Simulation summary

wurtzite-type Zn₀.₆₇Mg₀.₃₃O containing Al at 12.5% of cation sites and charge-balancing cation vacancies at 6.25% of cation sites, stress-free, one quasi-random Zn23Mg16Al6O48 cell; HSE (remark: not checked against measurements); basal-plane static dielectric constant at fixed strain: 6.89; ε_∥(0) for E ∥ c at fixed strain: 8.51
wurtzite GaN with Zn on 12.5% of the cation sites and Zr on 12.5% of the cation sites, stress-free, one quasi-random Ga36Zn6Zr6N48 cell; r²SCAN (remark: not checked against measurements); basal-plane static dielectric constant at fixed strain: 10.93; ε_∥(0) for E ∥ c at fixed strain: 14.50
w-GaN with Mg at 18.8% of the metal sites and charge-balancing vacancies at 6.25% of the N sites, stress-free, one quasi-random Ga39Mg9N45 cell; DFT-LDA (remark: not checked against measurements); basal-plane static dielectric constant at fixed strain: 10.17; ε_∥(0) for E ∥ c at fixed strain: 11.16
GaN (wurtzite), Sr content 4.17% and Zr content 4.17% of cation sites, stress-free, one quasi-random Ga44Sr2Zr2N48 cell; r2SCAN+rVV10 (remark: not checked against measurements); basal-plane static dielectric constant at fixed strain: 10.21; ε_∥(0) for E ∥ c at fixed strain: 11.73
wurtzite GaN with Nd on 4.17% of the cation sites, stress-free, one quasi-random Ga46Nd2N48 cell; GGA-PBEsol (remark: not checked against measurements); basal-plane static dielectric constant at fixed strain: 10.64; ε_∥(0) for E ∥ c at fixed strain: 11.83
Y-doped wurtzite AlN with Y on 8.33% of cation sites, (0001) film at 0% biaxial strain, one quasi-random Al44Y4N48 cell; r2SCAN+rVV10 (remark: not checked against measurements); basal-plane static dielectric constant at fixed strain: 8.45; ε_∥(0) for E ∥ c at fixed strain: 10.26
wurtzite-type ZnO containing Ge at 4.17% of cation sites and charge-balancing cation vacancies at 4.17% of cation sites, stress-free, one quasi-random Zn44Ge2O48 cell; r2SCAN+rVV10 (remark: not checked against measurements); basal-plane static dielectric constant at fixed strain: 8.86; ε_∥(0) for E ∥ c at fixed strain: 10.29
Nd-doped wurtzite AlN with Nd on 25% of cation sites, stress-free, one quasi-random Al36Nd12N48 cell; r2SCAN+rVV10; basal-plane static dielectric constant at fixed strain: 11.49; ε_∥(0) for E ∥ c at fixed strain: 13.58
Sc-doped wurtzite GaN with Sc on 41.7% of cation sites, stress-free, one quasi-random Ga28Sc20N48 cell; r²SCAN (remark: not checked against measurements); basal-plane static dielectric constant at fixed strain: 10.94; ε_∥(0) for E ∥ c at fixed strain: 13.78
w-AlN with Zn at 6.25% of the metal sites and charge-balancing vacancies at 2.08% of the N sites, stress-free, one quasi-random Al45Zn3N47 cell; r²SCAN; basal-plane static dielectric constant at fixed strain: 7.95; ε_∥(0) for E ∥ c at fixed strain: 9.54
In-doped wurtzite Ga₀.₇₅Sc₀.₂₅N with In on 8.33% of cation sites, stress-free, one quasi-random Ga32Sc12In4N48 cell; GGA-PBEsol (remark: not checked against measurements); basal-plane static dielectric constant at fixed strain: 11.19; ε_∥(0) for E ∥ c at fixed strain: 13.44
AlN (wurtzite), Mg content 25% and W content 8.33% of cation sites, stress-free, one quasi-random Al32Mg12W4N48 cell; r2SCAN+rVV10; basal-plane static dielectric constant at fixed strain: 9.41; ε_∥(0) for E ∥ c at fixed strain: 11.45
Al₀.₆₇Sc₀.₃₃N (wurtzite), Zn content 4.17% and Si content 4.17% of cation sites, stress-free, one quasi-random Al28Sc16Si2Zn2N48 cell; HSE; basal-plane static dielectric constant at fixed strain: 9.41; ε_∥(0) for E ∥ c at fixed strain: 13.01
wurtzite Al0.75Sc0.25N with Be on 2.08% of the cation sites and O on 2.08% of the anion sites, stress-free, one quasi-random Al35Sc12BeN47O cell; DFT-LDA; basal-plane static dielectric constant at fixed strain: 9.35; ε_∥(0) for E ∥ c at fixed strain: 12.62
wurtzite GaN with Sc on 25% of the cation sites, with the dopants filling whole columns along c, stress-free, Ga36Sc12N48 cell; r2SCAN+rVV10 (remark: not checked against measurements); basal-plane static dielectric constant at fixed strain: 10.42; ε_∥(0) for E ∥ c at fixed strain: 12.12
hexagonal wurtzite GaN, (0001) film at -2% biaxial strain; r2SCAN+rVV10 (remark: not checked against measurements); basal-plane static dielectric constant at fixed strain: 9.04; ε_∥(0) for E ∥ c at fixed strain: 10.30
Y-doped wurtzite Al₀.₆₇Sc₀.₃₃N with Y on 8.33% of cation sites, (0001) film at 0% biaxial strain, one quasi-random Al28Sc16Y4N48 cell; r²SCAN (remark: not checked against measurements); basal-plane static dielectric constant at fixed strain: 10.13; ε_∥(0) for E ∥ c at fixed strain: 13.94
AlN (wurtzite), Ca content 16.7% and Hf content 16.7% of cation sites, stress-free, one quasi-random Al32Ca8Hf8N48 cell; HSE; basal-plane static dielectric constant at fixed strain: 9.50; ε_∥(0) for E ∥ c at fixed strain: 13.32
Al₀.₇₅Sc₀.₂₅N (wurtzite), Ca content 2.08% and Zr content 2.08% of cation sites, stress-free, one quasi-random Al34Sc12ZrCaN48 cell; DFT-LDA; basal-plane static dielectric constant at fixed strain: 9.70; ε_∥(0) for E ∥ c at fixed strain: 13.08
AlN (wurtzite), Mg content 16.7% and Si content 16.7% of cation sites, stress-free, one quasi-random Al32Mg8Si8N48 cell; r2SCAN+rVV10; basal-plane static dielectric constant at fixed strain: 8.09; ε_∥(0) for E ∥ c at fixed strain: 9.38
wurtzite ZnO with uncompensated vacancies on 2.08% of the O sites, stress-free, Zn48O47 cell; HSE (remark: not checked against measurements); basal-plane static dielectric constant at fixed strain: 8.59; ε_∥(0) for E ∥ c at fixed strain: 9.50
GaN (wurtzite), Zn content 8.33% and Si content 8.33% of cation sites, (0001) film at 0% biaxial strain, one quasi-random Ga40Zn4Si4N48 cell; r2SCAN+rVV10 (remark: not checked against measurements); basal-plane static dielectric constant at fixed strain: 9.79; ε_∥(0) for E ∥ c at fixed strain: 10.88
In-doped wurtzite AlN with In on 50% of cation sites, stress-free, one quasi-random Al24In24N48 cell; DFT-LDA; basal-plane static dielectric constant at fixed strain: 10.17; ε_∥(0) for E ∥ c at fixed strain: 11.54
wurtzite AlN in which Ca replaces 4.17% of the cations and O replaces 4.17% of the anions, stress-free, one quasi-random Al46Ca2N46O2 cell; HSE; basal-plane static dielectric constant at fixed strain: 7.84; ε_∥(0) for E ∥ c at fixed strain: 9.51
Lu-doped wurtzite AlN with Lu on 4.17% of cation sites, stress-free, one quasi-random Al46Lu2N48 cell; HSE; basal-plane static dielectric constant at fixed strain: 7.94; ε_∥(0) for E ∥ c at fixed strain: 9.48
wurtzite AlN with Ca on 16.7% of the cation sites and Hf on 16.7% of the cation sites, (0001) film at 0% biaxial strain, one quasi-random Al32Ca8Hf8N48 cell; r2SCAN+rVV10 (remark: not checked against measurements); basal-plane static dielectric constant at fixed strain: 9.66; ε_∥(0) for E ∥ c at fixed strain: 12.53
Ga-doped wurtzite AlN with Ga on 16.7% of cation sites, stress-free, one quasi-random Al40Ga8N48 cell; HSE; basal-plane static dielectric constant at fixed strain: 7.97; ε_∥(0) for E ∥ c at fixed strain: 9.28
wurtzite ZnO with Be on 4.17% of the cation sites, stress-free, one quasi-random Zn46Be2O48 cell; HSE (remark: not checked against measurements); basal-plane static dielectric constant at fixed strain: 8.17; ε_∥(0) for E ∥ c at fixed strain: 9.05
Al-doped wurtzite Ga₀.₇₅Sc₀.₂₅N with Al on 50% of cation sites, stress-free, one quasi-random Al24Sc12Ga12N48 cell; DFT-LDA (remark: not checked against measurements); basal-plane static dielectric constant at fixed strain: 9.83; ε_∥(0) for E ∥ c at fixed strain: 12.71
wurtzite GaN with Sr on 12.5% of the cation sites and Ti on 12.5% of the cation sites, stress-free, one quasi-random Ga36Sr6Ti6N48 cell; HSE (remark: not checked against measurements); basal-plane static dielectric constant at fixed strain: 11.51; ε_∥(0) for E ∥ c at fixed strain: 13.13
wurtzite AlN with Gd on 8.33% of the cation sites, stress-free, one quasi-random Al44Gd4N48 cell; GGA-PBEsol; basal-plane static dielectric constant at fixed strain: 9.09; ε_∥(0) for E ∥ c at fixed strain: 11.00
wurtzite AlN with Be on 16.7% of the cation sites and Ge on 16.7% of the cation sites, stress-free, one quasi-random Al32Be8Ge8N48 cell; r2SCAN+rVV10; basal-plane static dielectric constant at fixed strain: 8.73; ε_∥(0) for E ∥ c at fixed strain: 10.00